Calculated properties

formula  symmetry  case  theory  remark  highest Γ-point phonon frequency [1/cm]
Hf2Zr2SnS10 (hafnium zirconium tin sulfide)  P-3m1  -  PET-OMAD-S+D3(BJ) (machine-learned potential)  without LO-TO splitting  361
CoNiAl2 intermetallic  P4/mmm  pressure: 8 GPa  MACE-MPA-0 (machine-learned potential)  without LO-TO splitting  408
Lu2Si2O7  P21/m  -  MACE-MPA-0+D3(BJ) (machine-learned potential)  without LO-TO splitting  1035
AlB3N3P  Pmm2  -  PBE+D3(BJ)  without LO-TO splitting  1282
CaAu2Si2  I4/mmm  on the lattice of CaNi2Si2  DFT-PBEsol  without LO-TO splitting  671
ScGa3C3 (scandium gallium carbide)  P6_3/mmc  -  DFT-PBE  without LO-TO splitting  675
Rb4HCl3  P4/mmm  -  PET-MAD-S 1.6 (machine-learned potential)  without LO-TO splitting  551
CdI2-type CoBr2  -  -  r2SCAN+rVV10  without LO-TO splitting  196
Ga5ScN6 (gallium scandium nitride)  R3  -  DFT-r2SCAN  without LO-TO splitting  694
TiN (titanium nitride)  -  -  GFN1-xTB (tight binding)  without LO-TO splitting  283
RbLaTi2O6 (rubidium lanthanum titanium oxide)  P4/mmm  -  SevenNet-l3i5 (machine-learned potential)  without LO-TO splitting  690
CuAu-ordered In0.5Ga0.5Sb  -  +1% biaxial strain in (001), no Poisson relaxation  CHGNet 0.3.0 (machine-learned potential)  without LO-TO splitting  128
Al2PAs  P-4m2  -  DFT (LDA)  without LO-TO splitting  419
ordered K0.5Li0.5Ta0.5Nb0.5O3  R3  -  MACE-MPA-0 (machine-learned potential)  without LO-TO splitting  886
MnAl2B6 (manganese aluminum boride)  R-3m  -  MACE-MPA-0 (machine-learned potential)  without LO-TO splitting  775
rock-salt BaTe  Fm-3m  +1.2% uniaxial strain along [001]  DFT-PBE  without LO-TO splitting  90